First-principles data

Y3GaO6 (Cmc21) / HSE06 / largest eigenvalue of the κ_l tensor at 300 K (HSE06 + BTE) 6.24 W/(m K)